Relaxed structures from a DFT study of these cases:
- a CuInP2S6-type monolayer of CuBiP2Se6 in its polar form; the polar form is taken with its dipole pointing up
- a CuInP2S6-type monolayer of CuBiP2Se6 at the transition state of uniform polarization reversal; the polar form is taken with its dipole pointing up

They can include metastable forms, forms that only their symmetry keeps from distorting, and reference structures, such as a clean host or a free molecule. Many lattices were held, and may come from another functional.

A free-standing sheet (1 Bi, 1 Cu, 2 P and 6 Se atoms), relaxed in r2SCAN+rVV10:
10
Lattice="5.6792 -3.2789 0 5.6792 3.2789 0 0 0 18" pbc="T T F"
Se 5.391 -1.2 7.219
Se 1.942 -0.789 7.214
Se 4.023 1.993 7.214
P 5.679 -3.278 7.802
Bi 7.573 0 8.702
P 0 0 10.069
Cu 3.787 -0.002 10.28
Se 7.458 -2.165 10.79
Se 9.505 0.982 10.792
Se 5.755 1.181 10.792

A free-standing sheet (1 Bi, 1 Cu, 2 P and 6 Se atoms), relaxed in r2SCAN+rVV10:
10
Lattice="5.6792 -3.2789 0 5.6792 3.2789 0 0 0 18" pbc="T T F"
Se 5.47 -1.175 7.277
Se 1.926 -0.87 7.277
Se 3.962 2.046 7.277
P 0 0 7.87
Cu 3.786 0 9
Bi 7.572 0 9
P 0 0 10.13
Se 3.962 -2.046 10.723
Se 1.926 0.87 10.723
Se 5.47 1.175 10.723

A free-standing sheet (1 Bi, 1 Cu, 2 P and 6 Se atoms), relaxed in r2SCAN+rVV10:
10
Lattice="5.6792 -3.2789 0 5.6792 3.2789 0 0 0 18" pbc="T T F"
Se 5.441 -1.28 7.139
Se 1.806 -0.94 7.211
Se 3.866 1.93 7.398
P 5.613 3.209 7.87
Cu 4.482 0 9
Bi 7.501 0 9
P 5.613 -3.209 10.13
Se 3.866 -1.93 10.602
Se 1.806 0.94 10.789
Se 5.441 1.28 10.861

A free-standing sheet (1 Bi, 1 Cu, 2 P and 6 Se atoms), relaxed in r2SCAN+rVV10:
10
Lattice="5.6792 -3.2789 0 5.6792 3.2789 0 0 0 18" pbc="T T F"
Se 5.546 -1.209 7.239
Se 1.958 -0.915 7.238
Se 4.006 2.016 7.305
P 0.039 -0.01 7.869
Cu 3.401 0 9
Bi 7.575 0 9
P 0.039 0.01 10.131
Se 4.006 -2.016 10.695
Se 1.958 0.915 10.762
Se 5.546 1.209 10.761

A free-standing sheet (1 Bi, 1 Cu, 2 P and 6 Se atoms), relaxed in r2SCAN+rVV10 while held at one point of the path of reversal:
10
Lattice="5.6792 -3.2789 0 5.6792 3.2789 0 0 0 18" pbc="T T F"
Se 5.44 -1.28 7.155
Se 1.806 -0.939 7.227
Se 3.867 1.929 7.415
P 5.613 3.208 7.886
Cu 4.484 -0.002 9.015
Bi 7.502 -0.001 9.015
P 5.612 -3.208 10.146
Se 3.864 -1.929 10.617
Se 1.803 0.942 10.807
Se 5.441 1.281 10.877

A free-standing sheet (1 Bi, 1 Cu, 2 P and 6 Se atoms), relaxed in PBEsol with the lattice free:
10
Lattice="5.627 -3.2487 0 5.627 3.2487 0 0 0 18" pbc="T T F"
Se 5.249 -1.156 7.299
Se 2.002 -0.719 7.299
Se 4.003 1.875 7.299
P 0 0 7.829
Bi 7.503 0 8.722
P 0 0 10.093
Cu 3.751 0 10.307
Se 7.399 -2.104 10.824
Se 9.377 0.962 10.824
Se 5.732 1.142 10.824

A free-standing sheet (1 Bi, 1 Cu, 2 P and 6 Se atoms), relaxed in PBEsol:
10
Lattice="5.627 -3.2487 0 5.627 3.2487 0 0 0 18" pbc="T T F"
Se 5.248 -1.154 7.244
Se 2.001 -0.718 7.24
Se 4.003 1.876 7.238
P 5.627 -3.248 7.771
Bi 7.503 0 8.664
P 0 -0.001 10.035
Cu 3.752 -0.002 10.249
Se 7.399 -2.105 10.765
Se 9.377 0.961 10.768
Se 5.732 1.141 10.766

A free-standing sheet (1 Bi, 1 Cu, 2 P and 6 Se atoms), relaxed in PBEsol:
10
Lattice="5.627 -3.2487 0 5.627 3.2487 0 0 0 18" pbc="T T F"
Se 5.384 -1.132 7.288
Se 1.955 -0.848 7.288
Se 3.915 1.98 7.288
P 0 0 7.867
Cu 3.751 0 9
Bi 7.503 0 9
P 0 0 10.133
Se 3.915 -1.98 10.712
Se 1.955 0.848 10.712
Se 5.384 1.132 10.712

A free-standing sheet (1 Bi, 1 Cu, 2 P and 6 Se atoms), relaxed in PBEsol:
10
Lattice="5.627 -3.2487 0 5.627 3.2487 0 0 0 18" pbc="T T F"
Se 5.367 -1.255 7.129
Se 1.843 -0.911 7.234
Se 3.813 1.857 7.416
P 5.559 3.169 7.869
Cu 4.432 0 9
Bi 7.419 0 9
P 5.559 -3.169 10.131
Se 3.813 -1.857 10.584
Se 1.843 0.911 10.766
Se 5.367 1.255 10.871

A free-standing sheet (1 Bi, 1 Cu, 2 P and 6 Se atoms), relaxed in PBEsol:
10
Lattice="5.627 -3.2487 0 5.627 3.2487 0 0 0 18" pbc="T T F"
Se 5.412 -1.133 7.298
Se 1.969 -0.867 7.262
Se 3.948 1.971 7.291
P 0.023 0.003 7.868
Cu 3.545 0 9
Bi 7.514 0 9
P 0.023 -0.003 10.132
Se 3.948 -1.971 10.709
Se 1.969 0.867 10.738
Se 5.412 1.133 10.702

A free-standing sheet (1 Bi, 1 Cu, 2 P and 6 Se atoms), relaxed in PBEsol while held at one point of the path of reversal:
10
Lattice="5.627 -3.2487 0 5.627 3.2487 0 0 0 18" pbc="T T F"
Se 5.367 -1.255 7.146
Se 1.843 -0.911 7.251
Se 3.813 1.857 7.433
P 5.559 3.169 7.886
Cu 4.433 -0.001 9.016
Bi 7.419 0 9.016
P 5.559 -3.169 10.148
Se 3.813 -1.858 10.6
Se 1.843 0.912 10.782
Se 5.367 1.255 10.887

A free-standing sheet (1 Bi, 1 Cu, 2 P and 6 Se atoms), relaxed in LDA with the lattice free:
10
Lattice="5.5734 -3.2178 0 5.5734 3.2178 0 0 0 18" pbc="T T F"
Se 5.167 -1.132 7.318
Se 2.01 -0.69 7.318
Se 3.971 1.823 7.318
P 0 0 7.83
Bi 7.431 0 8.704
P 0 0 10.085
Cu 3.716 0 10.319
Se 7.335 -2.07 10.81
Se 9.272 0.951 10.81
Se 5.687 1.118 10.81

A free-standing sheet (1 Bi, 1 Cu, 2 P and 6 Se atoms), relaxed in LDA:
10
Lattice="5.5734 -3.2178 0 5.5734 3.2178 0 0 0 18" pbc="T T F"
Se 5.166 -1.131 7.26
Se 2.01 -0.689 7.258
Se 3.971 1.824 7.255
P 5.573 -3.217 7.77
Bi 7.432 0 8.644
P 0 -0.001 10.025
Cu 3.716 -0.002 10.258
Se 7.335 -2.07 10.749
Se 5.687 1.117 10.749
Se 9.271 0.95 10.751

A free-standing sheet (1 Bi, 1 Cu, 2 P and 6 Se atoms), relaxed in LDA:
10
Lattice="5.5734 -3.2178 0 5.5734 3.2178 0 0 0 18" pbc="T T F"
Se 5.298 -1.238 7.135
Se 1.851 -0.891 7.252
Se 3.772 1.817 7.431
P 5.507 3.137 7.873
Cu 4.388 0 9
Bi 7.345 0 9
P 5.507 -3.137 10.127
Se 3.772 -1.817 10.569
Se 1.851 0.891 10.748
Se 5.298 1.238 10.865

A free-standing sheet (1 Bi, 1 Cu, 2 P and 6 Se atoms), relaxed in LDA:
10
Lattice="5.5734 -3.2178 0 5.5734 3.2178 0 0 0 18" pbc="T T F"
Se 5.317 -1.108 7.3
Se 1.955 -0.833 7.301
Se 3.874 1.94 7.302
P 0 0 7.87
Cu 3.718 0 9
Bi 7.431 0 9
P 0 0 10.13
Se 3.874 -1.94 10.698
Se 1.955 0.833 10.699
Se 5.317 1.108 10.7

A free-standing sheet (1 Bi, 1 Cu, 2 P and 6 Se atoms), relaxed in LDA while held at one point of the path of reversal:
10
Lattice="5.5734 -3.2178 0 5.5734 3.2178 0 0 0 18" pbc="T T F"
Se 5.298 -1.237 7.152
Se 1.851 -0.891 7.269
Se 3.772 1.816 7.448
P 5.507 3.137 7.89
Cu 4.39 -0.001 9.016
Bi 7.345 0 9.016
P 5.507 -3.137 10.144
Se 3.771 -1.816 10.586
Se 1.851 0.892 10.765
Se 5.298 1.238 10.882
